Calculated properties

HSE06 run on Ba3Ga2Ge4 [C2/m] finished: calculated band gap = 0.00 eV
HSE06 run on K₂SrZrTe₄ [P2/m] finished: calculated band gap = 0.85 eV